Computed values

| compound | symmetry | case | theory | remark | result |
|---|---|---|---|---|---|
| wurtzite zinc monoxide | - | Ag–S complex (Ag_{Zn}–S_{O}) | r²SCAN | Ag_Zn–S_O(+5) can rearrange into a lower defect; Ag_Zn–S_O(+5) has rearranged away from the named sites; the host may rearrange around Ag_Zn–S_O(+5); Ag_Zn–S_O(+5) may not be converged | (5+/3+) level relative to the valence band maximum -0.22 eV |
| ordered AgGaTe0.5S1.5 | C2 | H at an interstitial site | r²SCAN with HSE06 band edges | - | (+/−) level relative to the valence band maximum 1.46 eV; (+/−) level's depth below the conduction band minimum 0.45 eV |
| Zr5Ti7O24 | Pc | antisite Ti on the Zr sublattice, 2a (0, 0.08, 0) | DD-RSH-CAM | further charges may be stable | (2+/0) level relative to the valence band maximum 1.42 eV; (2+/0) level's depth below the conduction band minimum 4.37 eV |
| BiSbTe3 | P2/m | Bi vacancy | HSE | - | (+/3−) level relative to the valence band maximum 0.20 eV; (+/3−) level's depth below the conduction band minimum 0.45 eV |
| baddeleyite (zirconium(IV) oxide) | - | Cl–N complex (Cl_{O}–N_{O}) | HSE | Cl_O–N_O(+6) may not be converged; Cl_O–N_O(+5) may not be converged | (6+/5+) level relative to the valence band maximum 0.84 eV; (6+/5+) level's depth below the conduction band minimum 4.37 eV |
| chalcopyrite magnesium silicon arsenide | - | antisite Si on the Mg sublattice | r²SCAN with HSE06 band edges | - | (2+/+) level relative to the valence band maximum 0.95 eV; (2+/+) level's depth below the conduction band minimum 0.86 eV; (+/0) level relative to the valence band maximum 1.24 eV; (+/0) level's depth below the conduction band minimum 0.56 eV |
| Ge2SiO6 | C2/c | Al on the Ge site | HSE | further charges may be stable | (0/−) level relative to the valence band maximum 1.32 eV; (0/−) level's depth below the conduction band minimum 4.58 eV |
| Al2Si2O7 | C2/m | H at an interstitial site | HSE | The perfect crystal gains by a distortion that a defect or a carrier set off in another calculation, so it is probably unstable at 0 K, and these numbers are for the undistorted form | (+/−) level relative to the valence band maximum 4.96 eV; (+/−) level's depth below the conduction band minimum 2.33 eV |